Computed values

crystal  space group  system  method  result
CuAlSiSe4  P222  (001) surface  HSE06, with the vacuum from r2SCAN+rVV10  ionisation energy calculated with HSE06 5.41 eV; depth of the HSE06 conduction band edge below the vacuum level at the most stable surface 3.42 eV
(100)-oriented UO₂Br₂ surface  Cmce  -  HSE06, with the vacuum from r2SCAN+rVV10  ionisation energy calculated with HSE06 8.84 eV; electron affinity (EA) from the HSE06 hybrid functional 5.41 eV
(001)-oriented Ba₃In₂O₅I₂ surface  I4/mmm  -  HSE06, with the vacuum from r2SCAN+rVV10  ionisation energy calculated with HSE06 7.14 eV; depth of the HSE06 conduction band edge below the vacuum level at the most stable surface 4.52 eV
(001)-oriented Hg₂P₂Se₆ surface  C2/c  -  HSE06, with the vacuum from r2SCAN+rVV10  ionisation energy calculated with HSE06 6.16 eV; electron affinity (EA) from the HSE06 hybrid functional 4.24 eV
In2Ga2Sn5S16  P-3m1  (0001) surface  HSE06, with the vacuum from r2SCAN+rVV10  ionisation energy calculated with HSE06 7.36 eV; depth of the HSE06 conduction band edge below the vacuum level at the most stable surface 6.92 eV
(010)-oriented YBi₂O₂Cl₅ surface  Cmcm  -  HSE06, with the vacuum from r2SCAN+rVV10  ionisation energy calculated with HSE06 9.57 eV; depth of the HSE06 conduction band edge below the vacuum level at the most stable surface 6.11 eV
(100)-oriented ZrNF surface  P2₁/c  -  HSE06, with the vacuum from r2SCAN+rVV10  ionisation energy calculated with HSE06 6.28 eV; electron affinity (EA) from the HSE06 hybrid functional 2.99 eV
(011̄2)-oriented LiAuF₆ surface  R3̄  -  HSE06, with the vacuum from r2SCAN+rVV10  ionisation energy calculated with HSE06 11.25 eV; electron affinity (EA) from the HSE06 hybrid functional 6.98 eV
LiInGeO4  P4122  (112) surface  HSE06, with the vacuum from r2SCAN+rVV10  ionisation energy calculated with HSE06 8.77 eV; electron affinity (EA) from the HSE06 hybrid functional 4.69 eV
chalcopyrite CuAlSe2  I-42d  (110) surface  HSE06, with the vacuum from r2SCAN+rVV10  ionisation energy calculated with HSE06 5.97 eV; depth of the HSE06 conduction band edge below the vacuum level at the most stable surface 3.64 eV
(100)-oriented LaOI surface  P4/nmm  atoms: as cut  HSE06, with the vacuum from r2SCAN+rVV10  ionisation energy calculated with HSE06 5.23 eV; electron affinity (EA) from the HSE06 hybrid functional 0.82 eV
(0001)-oriented PbMgGe₂Cl₁₄ surface  P3̄1c  -  HSE06, with the vacuum from r2SCAN+rVV10  ionisation energy calculated with HSE06 9.04 eV; depth of the HSE06 conduction band edge below the vacuum level at the most stable surface 6.09 eV